Computed values

Ga2TeSe2 in Cc
functional: r2SCAN+rVV10
mh at 13° to [001]: 0.39 m_0
mh at 13° to the (100) plane normal: 1.4 m_0
b-axis hole effective mass: 4.5 m_0

FrRb2SiF7 in P4/mbm
functional: r2SCAN meta-GGA
hole mass parallel to the c-axis: 0.51 m_0

BaCu2GeS4 in I-42m
functional: r2SCAN meta-GGA
hole effective mass in the ab plane: 0.97 m_0
hole mass parallel to the c-axis: 0.93 m_0

Tl3Nd2ErSe6 in C2/m
functional: r2SCAN+rVV10
effective hole mass along the ab-plane normal: 0.18 m_0
a-axis hole effective mass: 0.41 m_0
b-axis hole effective mass: 0.41 m_0